DFT results

Formula; Symmetry; Functional; Shear modulus [GPa]; Young's modulus [GPa]
MgPd2Sn2; Pmmn, orthorhombic; r2SCAN meta-GGA; 37; 98
TiNiSi-type MnCoGe; -; r2SCAN meta-GGA; 64; 169
Y3SiS2; Immm, orthorhombic; r2SCAN meta-GGA; 58; 142
Hf4BN2; Cmcm, orthorhombic; r2SCAN meta-GGA; 130; 326